{"compound": "SnGeSi4", "space_group": "P-1", "system": "neutral Ge vacancy (V(Ge)), 36-atom cell", "method": "DFT (PBEsol)", "mean outward shift of the defect site's first shell of neighbours [Å]": -0.310, "largest shift of a host atom [Å]": 0.562}
{"compound": "alpha-CsPbI3", "space_group": "Pm-3m", "method": "rSCAN", "hole mass (harmonic mean over directions) [m_e]": 0.148}
{"compound": "CoIr2Si6", "space_group": "Immm", "method": "r2SCAN meta-GGA", "volume [Å³ per atom]": 14}
{"compound": "SrPbTi2O6", "space_group": "I-42m", "method": "DFT-LDA", "remark": "doubtful", "mean electron mass [electron masses]": 0.64}
{"compound": "WTaS2Se2", "space_group": "P-6m2", "system": "neutral Se-on-S antisite (Se(S)), 24-atom cell, from the pure elements", "method": "rev-vdW-DF2", "remark": "doubtful: it includes the strain energy of another functional's geometry", "defect formation energy [eV]": 0.6}
{"compound": "copper metasilicate", "space_group": "Pmma", "system": "2D sheet, 2 layers", "method": "DFT-LDA", "remark": "not the ground state; doubtful", "work function [eV]": 6.6}
{"compound": "GeBiScTe4", "system": "neutral Sc vacancy (V(Sc)) in a sheet, 28-atom cell, from the pure elements", "method": "DFT-LDA", "remark": "doubtful: it includes the strain energy of another functional's geometry", "defect formation energy [eV]": 4.0}
{"compound": "In2GaAlN4", "space_group": "I-4", "system": "Hg substituting for Ga, 1 in 4", "method": "PBEsol+D3(BJ)", "theoretical gap between filled and empty levels [eV]": 0.000}
{"compound": "Co2Ni2Al3In", "space_group": "I4mm", "method": "PET-OMat-S (machine-learned potential)", "shear modulus (Hill average) [GPa]": 60.51, "Young's modulus (Hill average) [GPa]": 160.3, "highest zone-centre vibration of the computed cell [cm⁻¹]": 354.5, "energy of mixing from CoNiIn2 and CoNiAl2 in the P4/mmm structure [meV/atom]": 46.73, "Poisson's ratio (Hill average)": 0.325, "longitudinal speed of sound in a polycrystal [km/s]": 5.767}
{"compound": "Mg3S2Se", "space_group": "P-3m1", "system": "As substitutional on Se (As(Se)), 1 in 4", "method": "MACE-MPA-0+D3(BJ) (machine-learned potential)", "substitution energy [eV]": 2.1}
{"compound": "InBP2", "space_group": "R3m", "system": "(11-20) surface, 3.6 Å film", "method": "DFT (PBE)", "theoretical smallest direct gap [eV]": 1.200}
{"compound": "W2SSe3", "space_group": "C2/m", "system": "sheet, 1 layer", "method": "optB88-vdW", "mean electron mass [electron masses]": 0.37}
{"compound": "Co2NiSi6", "space_group": "P-3m1", "system": "(10-10) surface, 9.8 Å film", "method": "DFT (PBEsol)", "work function [eV]": 5.0}
{"compound": "AlScO3", "space_group": "C2/m", "method": "DFT (PBE)", "remark": "doubtful", "mean electron mass [electron masses]": 1.43}
{"compound": "Ni5Te8", "space_group": "P-3m1", "method": "LAK", "density of states within about 0.4 eV of the Fermi level [states/eV per atom]": 0.575}
{"compound": "ScAl3N4", "space_group": "Cm", "method": "DFT (PBEsol)", "volume [Å³ per atom]": 11}
{"compound": "Pb2SSe", "space_group": "R-3m", "system": "neutral Se vacancy (V(Se)), 28-atom cell, from the pure elements", "method": "PET-OMat-S (machine-learned potential)", "defect formation energy [eV]": 2.2}
{"compound": "vacancy-ordered double perovskite cesium hexachlorostannate", "system": "(111) surface, 17.9 Å film", "method": "HSE06@PBE", "ionization potential [eV]": 7.8}
{"compound": "In2BrI", "space_group": "C2/m", "method": "DFT (PBEsol)", "hole mass (harmonic mean over directions) [m_e]": 0.228, "shear modulus (Hill average) [GPa]": 9.84, "Young's modulus (Hill average) [GPa]": 25.54, "highest zone-centre vibration of the computed cell [cm⁻¹]": 103.9, "Poisson's ratio (Hill average)": 0.298, "longitudinal speed of sound in a polycrystal [km/s]": 2.480}
{"compound": "Hf2ZrS6", "space_group": "R-3", "method": "DFT-LDA", "theoretical band gap [eV]": 0.6}
{"compound": "vanadium disulfide", "space_group": "R-3m", "system": "2D sheet, 3 layers", "method": "DFT-LDA", "work function [eV]": 5.8}
{"compound": "WMo5", "space_group": "P4/mmm", "method": "WC", "density of states within about 0.4 eV of the Fermi level [states/eV per atom]": 0.603}
{"compound": "LiO4I", "space_group": "I4_1/a", "method": "PBEsol+D3", "remark": "doubtful: it relaxed to a cell whose proportions differ from the given one's by over 8%; without LO-TO splitting", "top optical phonon [cm⁻¹]": 712}
{"compound": "cubic strontium zirconate", "space_group": "Pm-3m", "system": "N substitutional on O (N(O)), 16.7% N", "method": "DFT (PBE)", "net spin moment of the cell [μB]": 1, "largest spin moment on one atom [μB]": 0.590}
{"compound": "WGeSi", "space_group": "I4mm", "system": "(110) surface, 11.5 Å film", "method": "DFT (PBE)", "work function [eV]": 4.3}
{"compound": "tetragonal zirconia", "method": "HSE06 hybrid DFT", "theoretical band gap [eV]": 5.7, "measured": "band gap = 5.8 eV (tetragonal)"}
{"compound": "MgCdZn4O6", "space_group": "R3", "system": "neutral Cu in an interstitial position (Cu(i)), 24-atom cell, from the pure elements", "method": "MACE-MPA-0 (machine-learned potential)", "defect formation energy [eV]": 3.5}
{"compound": "Ti2SiGe", "space_group": "P2/m", "method": "DFT (PBE)", "density of states within about 0.2 eV of the Fermi level [states/eV per atom]": 0.594, "mean Fermi velocity [10⁵ m/s]": 3.360}
{"compound": "SnZnSe2", "space_group": "R3m", "system": "2D sheet, 2 layers", "method": "HSE06@PBE", "theoretical smallest direct gap [eV]": 1.478}
{"compound": "TaW2Mo2", "space_group": "C2/m", "method": "EAM (force field)", "lowest optical phonon at the zone centre (negative if imaginary) [cm⁻¹]": 99.65}
{"compound": "B1 scandium antimonide", "method": "RPBE", "theoretical band gap [eV]": 0.0}
{"compound": "fluorite-type cobalt disilicide", "system": "(111) surface, 9.2 Å film", "method": "DFT (PBEsol)", "remark": "doubtful: it includes the strain energy of another functional's geometry", "surface energy [J/m²]": 1.8}